Calculated properties

compound	symmetry	case	functional	result
CuAl3As2Se2	P-4m2	carbon substitutional on arsenic (CAs)	DD-RSH-CAM	ε(0/-1) − Ev 0.14 eV; Ec − ε(0/-1) 2.30 eV
RbSb2	C2/m	(001) surface, ending in Sb over Rb, from the bulk band edges	r²SCAN+rVV10	VBM depth below vacuum 3.43 eV